Y2Sc2Ge2O [I4/mmm], no spin by r2SCAN → volumetric mass density 5.15 g cm⁻³, atomization energy per atom 5.47 eV per atom, density of states at the Fermi energy 1.171 per eV per atom
GdFe$_{5}$Si$_{3}$ [P4/mmm] by r2SCAN+rVV10 → enthalpy of formation -0.38 eV per atom